Computed values

## Ni(111) with adsorbed NH3
r2SCAN+rVV10//rev-vdW-DF2 results
remark: the same calculation in rev-vdW-DF2 missed its lab check on binding energies
harmonic-oscillator adsorption free energy at 10 Pa, 200 °C: 0.07 eV
harmonic-oscillator adsorption free energy at 10 Pa, 300 °C: 0.28 eV
harmonic-oscillator adsorption free energy at 10 Pa, 400 °C: 0.50 eV

## HCN adsorbed on C54-TiSi2(111) with Si termination
optB88-vdW//rev-vdW-DF2 results
remark: the same calculation in rev-vdW-DF2 missed its lab check on binding energies
harmonic-oscillator adsorption free energy at 10 Pa, 200 °C: -0.39 eV
harmonic-oscillator adsorption free energy at 10 Pa, 300 °C: -0.12 eV
harmonic-oscillator adsorption free energy at 10 Pa, 400 °C: 0.14 eV

## cyclo[C(CH2)CHCHCHCH] adsorbed on Sc/Si-terminated ScSi(010) (axes c < a < b)
optB88-vdW//rev-vdW-DF2 results
remark: the same calculation in rev-vdW-DF2 missed its lab check on binding energies
harmonic-oscillator adsorption free energy at 10 Pa, 200 °C: -1.89 eV
harmonic-oscillator adsorption free energy at 10 Pa, 300 °C: -1.62 eV
harmonic-oscillator adsorption free energy at 10 Pa, 400 °C: -1.35 eV

## adsorbed MoI3 on Si-terminated Mo5Si3(110)
RPBE//rev-vdW-DF2 results
remark: the same calculation in rev-vdW-DF2 missed its lab check on binding energies
harmonic-oscillator adsorption free energy at 10 Pa, 200 °C: -2.36 eV
harmonic-oscillator adsorption free energy at 10 Pa, 300 °C: -2.04 eV
harmonic-oscillator adsorption free energy at 10 Pa, 400 °C: -1.74 eV

## Mo(110) with adsorbed CHCCCH
optB88-vdW//rev-vdW-DF2 results
remark: the same calculation in rev-vdW-DF2 missed its lab check on binding energies
harmonic-oscillator adsorption free energy at 10 Pa, 200 °C: -4.14 eV
harmonic-oscillator adsorption free energy at 10 Pa, 300 °C: -3.85 eV
harmonic-oscillator adsorption free energy at 10 Pa, 400 °C: -3.56 eV

## cyclo-CH(SiCl3)CHCHCHCH/NiSi(111) (Ni/Si termination)
r2SCAN+rVV10//rev-vdW-DF2 results
remark: the same calculation in rev-vdW-DF2 missed its lab check on binding energies
harmonic-oscillator adsorption free energy at 10 Pa, 200 °C: -0.73 eV
harmonic-oscillator adsorption free energy at 10 Pa, 300 °C: -0.41 eV
harmonic-oscillator adsorption free energy at 10 Pa, 400 °C: -0.09 eV

## CH3NCH2 adsorbed on δ-Ni2Si(100) (b < a < c setting) with Ni termination
r2SCAN+rVV10//rev-vdW-DF2 results
remark: the same calculation in rev-vdW-DF2 missed its lab check on binding energies
harmonic-oscillator adsorption free energy at 10 Pa, 200 °C: -0.40 eV
harmonic-oscillator adsorption free energy at 10 Pa, 300 °C: -0.16 eV
harmonic-oscillator adsorption free energy at 10 Pa, 400 °C: 0.08 eV

## CH3CCH* on Al/Ir-terminated IrAl(110)
optB88-vdW//rev-vdW-DF2 results
remark: the same calculation in rev-vdW-DF2 missed its lab check on binding energies
harmonic-oscillator adsorption free energy at 10 Pa, 200 °C: -1.21 eV
harmonic-oscillator adsorption free energy at 10 Pa, 300 °C: -0.93 eV
harmonic-oscillator adsorption free energy at 10 Pa, 400 °C: -0.67 eV